Calculated properties

Task: estimate the rev-vdW-DF2 result for the elementary step CH3C(O)2CHC(CH)O* + O* → CH3C(O)2CHC(C)O* + OH* on Mo(110).
Answer: r(C···H) of the scissile bond in the transition structure 1.51 Å, H-O separation at the saddle point for the nascent bond 1.18 Å, transition-state imaginary-mode wavenumber with immobile slab atoms, sign dropped 1313 1/cm, net Bader charge on the adsorbate in the activated complex -3.52 e and ΔZPE‡ (forward) -0.10 eV

Q: What does RPBE give for the Σ55 (756)[11-2] symmetric tilt grain boundary in fcc Cu (remark: not checked against measurements)?
A: The work of separation is 1.86 J/m².

Task: estimate the scalar-relativistic ωB97M-V result for a pair of neutral B and Ar atoms in vacuum (lowest-energy state found, classical scattering from the repulsive branch, as a function of c.m. collision energy) (remark: not checked against measurements).
Answer: transport cross-section σ_tr at E = 100 eV 2.07 Å², transport cross-section σ_tr at E = 300 eV 1.02 Å², transport cross-section σ_tr at E = 1000 eV 0.394 Å² and transport cross-section σ_tr at E = 3000 eV 0.144 Å²

Q: What does r2SCAN give for glide on (0001) with slip vector 1/3[1-100] in ZnO (space group P63mc) (glide set)?
A: The modulus of the Burgers vector for this slip is 1.868 Å.

Task: estimate the transition-state theory on rev-vdW-DF2//r²SCAN+rVV10 result for the reaction C-H* + RuO4 → C-(RuO4·H)* at a full inhibitor layer of methanesulfonic acid (bound by MeSO3H + OH* → CH3SO3* + H2O; 0.7 per nm²) on methyl-functionalized amorphous SiO2 (model of SiOCH) with 2.8 Si-CH3/nm² and 1.4 OH/nm² (supercell area 1.45 nm², p_gas = 10 Pa) (remark: not checked against measurements; one patch of a glass that a learned potential made; the product can fall back, so it assumes a further step that takes 1 s; the slab may have a lower form; with estimated vibrations).
Answer: log10(net TOF / s⁻¹) at 150 °C, without competing reactions -10.2, log10(net TOF / s⁻¹) at 250 °C, without competing reactions -10.1 and log10(net TOF / s⁻¹) at 350 °C, without competing reactions -10.5

Task: estimate the HSE06 on r²SCAN geometries result for an O atom (bonded to 2 In, 1 Ga and 1 Zn; 3.33 Å from the defect) at an O vacancy holding one H (charge -1; as H on metal; the missing O was bonded to 3 In and 1 Zn; nearest metals Ga at 1.6 Å, In at 1.7 Å, In at 2.4 Å, Zn at 3.0 Å and In at 3.6 Å) in In-Ga-Zn oxide (amorphous, 2:1:1 metal atomic ratio) (remark: such values missed their lab check; a learned potential made the glass; metals trap two of the electrons, and in HSE06 such forms are almost never as stable as charge +1).
Answer: nuclear quadrupole coupling constant C_Q of ¹⁷O -1.29 MHz

Q: What does r²SCAN+rVV10//rev-vdW-DF2 give for the reaction IrCp(CO)2* → Ir(cyclo[CCHCHCHCH])(CO)2* + H* on Al/Ir-terminated IrAl(110) (remark: this method puts whole depositions too far uphill)?
A: The surface reaction energy ΔE, each adsorbate in its own cell is -0.24 eV.

Task: estimate the PBEsol + Boltzmann transport with a constant mean free path result for Y2C3 (space group I-43d) (r2SCAN structure) (remark: the same calculation in r2SCAN missed its lab check).
Answer: 295 K Hall concentration (unsigned, from the mean Hall coefficient) 0.528 ×10²² cm⁻³ and Hall mobility per nanometre of carrier mean free path (T = 295 K) 2.37 cm² V⁻¹ s⁻¹